Simulation summary

We ran HSE06-D3(BJ)//r²SCAN+rVV10 on the etch step (*Si)SiF3 + HF(g) → *SiH + SiF4(g) (HF breaking the last Si-Si back bond; once the site has reacted with 2 F2) on Si(110) surface with each topmost Si atom bonded to one F atom (simulation cell of 1.25 nm²) (remark: its k-points omit Γ, so the gap may be too wide; may include the relief of strain in an etched pit) and found that its computed gap between the highest occupied and lowest unoccupied levels of the thin slab, surface states included, after the step and loss of any gaseous product is 2.46 eV, its slab HOMO energy vs. vacuum after reaction, with any gas-phase product removed is -7.38 eV and its lowest unoccupied eigenvalue of the reacted slab, referenced to the vacuum level, with no gas-phase products present is -4.92 eV.
We ran rev-vdW-DF2//r²SCAN+rVV10 on the reaction Cl(g) → Cl(surface) on Ir(111) surface carrying 5.2 adsorbed chlorine atoms per nm², with no termination before adsorption (surface area of 0.76 nm² per cell) (remark: r2SCAN+rVV10 missed its lab check) and found that its average reaction energy from zero to this coverage is -3.09 eV.
When the reaction Zn(C2H5)(hfac)* → Zn(C2H5)* + hfac* on Ru(0001) (hfac: hexafluoroacetylacetonate) is calculated with rev-vdW-DF2 (remark: the saddle has no imaginary mode on a rigid slab), the breaking Zn-O bond distance at the TS is 2.54 Å, the q<sub>ads</sub>(TS), net Bader charge is -1.09 e and the zero-point energy contribution to the forward activation barrier is -0.01 eV.
We ran r2SCAN on a Ga atom (bonded to 5 O; 3.68 Å from the defect) at an O vacancy (charge +2; the missing O was bonded to 2 In and 1 Zn; nearest metals Zn at 2.1 Å, In at 2.2 Å, In at 2.4 Å, Ga at 3.1 Å and Ga at 3.4 Å) in amorphous InGaZnO4 (remark: not checked against measurements; a learned potential made the glass; without the cell's charged background, about 0.2 eV higher per unit of positive charge; with the core hole its sign may differ) and found that its initial-state contribution to the Ga 1s binding energy shift from the average over Ga atoms in the defect-free film is -0.28 eV and its initial-state Ga 1s core-level binding energy shift relative to the same atom in the defect-free structure is 0.26 eV.
We ran HSE06-D3//r²SCAN+rVV10 on GeMe4 adsorbed on α-cristobalite SiO2(101) with 4.9 single silanols per nm² (coverage 0.61 per nm², intact) (remark: the same calculation in r2SCAN+rVV10 missed its lab check) and found that its adsorbate binding energy E<sub>b</sub> (more negative = stronger binding) is -0.51 eV.
When gaseous AlCl3(NCMe) (name: (acetonitrile)trichloroaluminium) is calculated with ωB97M-V//ωB97X-D3(BJ), the E(cation, optimized) − E(cation, neutral geometry) is -0.69 eV and the change in anion energy upon geometry optimization from the neutral structure is -1.14 eV.
We ran r2SCAN on N at the coincidence interface of Rh(111) with N-terminated WC-type TaN(0001) (one solute atom per 1.00 nm², matched at 16:13 surface cells, rotated by 13.9°, TaN strained by 1.5% and 1.5%) (remark: this method missed its lab check; an idealized interface, with no sites tried inside the TaN; the host has moments that may be an artifact; the fracture surfaces are metastable) and found that its effect of solute on work of separation, per solute atom, Rice-Wang (positive = cohesion-enhancing, negative = embrittling), Rh-side fracture surface carrying the solute is -1.96 eV and its ΔW<sub>sep</sub> (solute on the Rh fracture surface) is -0.31 J/m².
We ran ωB97M-V//ωB97X-D3(BJ) on the gas-phase ion-pair formation e⁻ + Sc(SiH3)3 → Sc(SiH3)2⁺ (rearranged) + SiH3⁻ + e⁻ (remark: not checked against measurements; unsure, as CCSD(T) disagrees) and found that its thermochemical threshold at 0 K is 6.82 eV.
When single Mo atom on freestanding 1T-PtSe<sub>2</sub> monolayer with two Se vacancies at nearest sites on opposite faces is calculated with HSE06+rVV10 on r²SCAN+rVV10 geometries (remark: not checked against measurements; may not be converged; a trap on the path costs more to leave; leaving the opening costs more), the penetration barrier through the sheet from the landing site is 0.93 eV.
When the aqueous cleavage of the Ge-O bond of GeH2(GeH3)-OH (a cluster model of germanium) by H2O2 (keeping its O-O bond) (with 3 extra explicit water molecules and 1 M etchant, via an associative route) is calculated with LC-ωPBE-D3(BJ)/SMD//B3LYP-D4 (remark: this method missed its lab check), the Gibbs free energy of activation ΔG‡ at 25 °C for the greatest climb from the reactants or any previously reached minimum is 97.9 kJ mol⁻¹ and the log10(k<sub>Eyring</sub>/s⁻¹) per bond at 25 °C with 1 mol/L etchant is -4.4.
When a C atom (bonded to 3 H and O; one of 4 alike) of intact adsorbed Hf(OMe)4 on amorphous Si3N4 with 4.3 NH2 and 4.3 NH per nm² (coverage 0.86 per nm²) is calculated with r²SCAN+rVV10 (remark: one small patch, and a learned potential made the glass; the surface is metastable, as it has a lower form), the minimum C–H bond length is 1.09 Å, the longest C–H bond length is 1.10 Å, the interatomic distance between bonded C and O atoms is 1.41 Å and the perpendicular height above the outermost heavy atom of the adsorbate-free substrate is 0.5 Å.
When V<sub>Rh</sub>-mediated Mg<sub>Rh</sub> diffusion in Rh (path: the lowest for long-range travel) is calculated with PBEsol, the migration energy is 2.05 eV.
When an O atom (bonded to C) of intact adsorbed tricarbonyl(2,3-dimethylbutadiene)ruthenium on Mo(110), with half a layer of O in threefold hollows (2×1) (coverage 0.89 per nm²) is calculated with r²SCAN ΔSCF on r²SCAN+rVV10 geometries (remark: its lab check passed, but had no case like this; at best metastable, as a reacted form is lower), the binding energy E<sub>b</sub> of the oxygen 1s level with respect to the Fermi energy after calibration to one experimental line is 532.80 eV.
We ran r²SCAN+rVV10 on the removal of one surface atom as SiF2(g) on Si0.5Ge0.5(100)-(2×1), with one H on each dimer atom, after adsorbing 1.6 HF per nm² (1.23 nm² cell) (remark: not checked against measurements; a rebuilt layer, which a real surface needn't reach; an upper bound; one random arrangement of the alloy) and found that its energy required for removal at the least strongly held site found, any ligands being taken from the surface is 3.34 eV.
When gaseous SiCl(OH)2 (name: chlorodihydroxosilicon) is calculated with B2GP-PLYP-D3(BJ)//ωB97X-D3(BJ) (remark: not checked against measurements), the ionization energy without geometry relaxation is 8.59 eV, the adiabatic ionisation potential (AIP) is 7.11 eV, the VEA is 0.99 eV, the electron affinity (adiabatic) is 1.95 eV and the vertical electron detachment energy of the anion is 3.18 eV.
When Ba on Al's site in wurtzite AlN in P63mc (charge -1, no free-carrier scattering, 1e20 defects/cm³, averaged over directions) is calculated with PBEsol (partly with r²SCAN force constants) + T-matrix and Boltzmann transport (remark: the same calculation in r2SCAN missed its lab check on dopants that give free carriers; the defect's scattering is probably a little low; from a small supercell, whose images affect the defect strongly), the lattice thermal conductivity at room temperature with defect scattering from force-constant changes only is 119 W m⁻¹ K⁻¹.
We ran B2GP-PLYP-D3(BJ)//ωB97X-D3(BJ) on gaseous FeCp(CO)⁺ (quintet, cation of: carbonyl(cyclopentadienyl)iron) (remark: the singlet is spin-contaminated, so the true gap may differ much; a ground state's spin is unsure) and found that its quintet-to-singlet electronic energy change is 0.84 eV.
We ran PBEsol at r²SCAN's lattice on a complex of H at an interstitial site and a N substitutional (H<sub>i</sub>–N<sub>C</sub>) in cubic diamond (C) (charge 0, C3v symmetry, local vibrational mode: the 2nd highest of 2, a bend or wag of H across its bonds to C and N, 2-fold degenerate) and found that its ω<sub>harm</sub> is 1391 cm^-1.
We ran r²SCAN ΔSCF on a complex of a F dopant on an O site and a Cl dopant on an O site (F<sub>O</sub>–Cl<sub>O</sub>) in sapphire (Al<sub>2</sub>O<sub>3</sub>) (charge 0, atom: Cl with 4 Al at 2.18 to 2.34 Å, 9 O at 2.65 to 2.81 Å and 1 F at 2.67 Å, part of the defect) (remark: such values missed their lab check, which had only other elements) and found that its Cl 2p core-level binding energy shift relative to substitutional Cl on the O site in charge state +1 is -0.55 eV, its initial-state term of ΔE<sub>B</sub>(Cl 2p) (reference: Cl on the O site, defect charge +1) is -0.38 eV and its final-state relaxation contribution to the Cl 2p BE shift (reference: Cl on the O sublattice at charge +1) is -0.17 eV.
When the vapor-phase conversion of WCl<sub>6</sub> and Si<sub>2</sub>H<sub>6</sub> into WHCl<sub>5</sub> and SiH<sub>3</sub>SiH<sub>2</sub>Cl by exchange of ligands is calculated with ωB97X-D3(BJ), the W–Cl bond distance (reacting bond, first reactant) is 2.27 Å, the Mayer bond order in reactant 1 of the W–Cl bond involved in the reaction is 1.17, the W partial charge in the first reactant (Hirshfeld scheme) is 0.57 e, the reacting Si-H bond distance in reactant 2 is 1.49 Å, the Si-H Mayer BO (reacting bond, reactant 2) is 0.95 and the q(Si) (Hirshfeld, reacting atom of reactant 2) is 0.2 e.
We ran rev-vdW-DF2 on Ru(tmm)(CO)2 adsorbed on Al-terminated RuAl(100) (tmm: trimethylenemethane) (remark: this method missed its lab check; a bond is so stretched that an adsorbate may be little more than its pieces) and found that its formation energy ΔE<sub>f</sub> with respect to solid ruthenium and gaseous CH<sub>4</sub>, H<sub>2</sub>O and H<sub>2</sub> is 5.31 eV.
When the gas-phase proton-transfer reaction GeCl<sub>4</sub> + N<sub>2</sub>H<sub>4</sub> → GeCl<sub>3</sub>NHNH<sub>2</sub> + HCl is calculated with PW6B95-D3(BJ)//ωB97X-D3(BJ), the enthalpy of reaction at 298 K is 36.0 kJ mol⁻¹.
We ran rev-vdW-DF2 on r²SCAN+rVV10 geometries on single Pd atom on freestanding InSe monolayer with one Se vacancy in the top Se layer (remark: the same calculation in r2SCAN+rVV10 missed its lab check) and found that its E<sub>bind</sub> at the most favourable binding site, free-atom reference, positive when bound is 4.72 eV and its E<sub>TS</sub> (through-sheet penetration, free atom = 0) is -2.65 eV.
We ran r²SCAN+rVV10 on a shorted capacitor of tetragonal (P4mm) PbTiO3 (001) between Pt(001) electrodes (17 cation planes thick, ending in TiO2, fcc Pt strained to fit the film, abrupt single-domain model, with Sn in place of all the outermost cations at its top interface, polarized away from the top interface, at the interface that the polarization points away from) (remark: not checked against measurements) and found that its areal density of contacts between oxygen in the film and platinum in the electrode is 13.3 per nm², its minimum d(O–Pt) across the interface (film O, electrode Pt) is 2.13 Å, its mean contact distance d(O_film–Pt_electrode) is 2.13 Å, its areal density of contacts between tin in the film and platinum in the electrode is 26.6 per nm², its minimum d(Sn–Pt) across the interface (film Sn, electrode Pt) is 3.29 Å and its mean contact distance d(Sn_film–Pt_electrode) is 3.29 Å.
We ran HSE06 on r²SCAN geometries on an O atom (bonded to 3 In and 1 Zn at 1.99 to 2.17 Å) in amorphous In-Ga-Zn-O (In:Ga:Zn = 2:2:1) (pristine structure from quench run 6) (remark: such values missed their lab check; a learned potential made the glass) and found that its ¹⁷O C_Q is 2.11 MHz.
We ran r²SCAN-D4//ωB97X-D3(BJ) on the polar dissociation of an isolated TeO<sub>2</sub>(OH)<sub>2</sub> molecule to TeO(OH)<sub>2</sub>⁺ and O⁻ by electron impact (remark: not checked against measurements) and found that its thermochemical threshold at 0 K is 10.66 eV.
We ran B3LYP-D4/C-PCM on the intermediate (INT) along the aqueous-phase pathway for Si–O bond breaking by the H<sub>2</sub>PO<sub>4</sub>⁻ anion in the Si(OSiH<sub>3</sub>)<sub>2</sub>(OH)-OSiH<sub>3</sub> cluster model of SiO<sub>2</sub> (3 further explicit waters, etchant at 1 mol/L, associative path; at this point: adduct) and found that its length of the Si–O bond to the leaving group is 1.665 Å.
We ran r2SCAN on (Mg, Ti)-codoped w-AlN with Mg on 25% and Ti on 25% of cation sites (no applied stress, one SQS realization with cell contents Al<sub>24</sub>Mg<sub>12</sub>Ti<sub>12</sub>N<sub>48</sub>, uniformly poled (one domain)) (remark: the same calculation in r2SCAN+rVV10 missed its lab check) and found that its piezoelectric coefficient d<sub>33</sub> is 15.6 pm/V, its piezoelectric coefficient d<sub>31</sub> is -5.6 pm/V, its piezoelectric coefficient d<sub>15</sub> is -1.9 pm/V and its effective thin-film piezoelectric constant d33,f, clamped in plane, along c is 9.24 pm/V.
We ran transition-state theory on rev-vdW-DF2//r²SCAN+rVV10 on the reaction HfCl4 → HfCl3* + Cl* at a full inhibitor layer of (dimethylamino)dimethyl(octyl)silane (bound by SiMe2(nOct)(NMe2) → SiC12H28N* + ½ H2; 1.3 per nm²), less one molecule per cell, on clean copper (111) surface (lateral cell area 1.48 nm², under 10 Pa of gas) (remark: not checked against measurements; the product can fall back, so it assumes a further step that takes 1 s; with estimated vibrations) and found that its log10 of the net rate per site in s⁻¹ at 150 °C, ignoring competing reactions is -2.1, its log10 of the net rate per site in s⁻¹ at 250 °C, ignoring competing reactions is -3.4 and its log10 of the net rate per site in s⁻¹ at 350 °C, ignoring competing reactions is -4.8.
When the aqueous conversion of [Mn(HO2)(OH)(H2O)4] (octahedral, sextet, ligand bound by 1 O, protonated at O) to [Mn(HO2)(OH)(H2O)3] (trigonal bipyramidal, sextet, ligand bound by 1 O, protonated at O) (balanced by liquid water; ligand, in any protonation state: peroxide) is calculated with PBE0-D3(BJ)/SMD//B3LYP-D4 with no outer waters (remark: not checked against measurements), the standard free energy change ΔG° at 25 °C is -13.1 kJ mol⁻¹.
When the isolated neutral Cl–Sc diatomic system (lowest-energy electronic solution found, vs. two non-interacting atoms) is calculated with scalar-relativistic CCSD(T) (remark: not checked against measurements), the interatomic potential at 1.6 Å is 3.272 eV, the interatomic potential at 1.8 Å is -1.785 eV and the interatomic potential at 2 Å is -3.855 eV.
When the reaction CH3NH* → CH2NH* + H* on Si-terminated C54-TiSi2(111) is calculated with harmonic transition-state theory on RPBE//rev-vdW-DF2, the log₁₀ of the forward rate constant k<sub>f</sub> (s⁻¹) at 200 °C is -1.4, the log₁₀ of the forward rate constant k<sub>f</sub> (s⁻¹) at 300 °C is 1.0, the log₁₀ of the forward rate constant k<sub>f</sub> (s⁻¹) at 400 °C is 2.8 and the log10(k<sub>rev</sub>/s⁻¹) at 300 °C, per site at unit coverages is 5.0.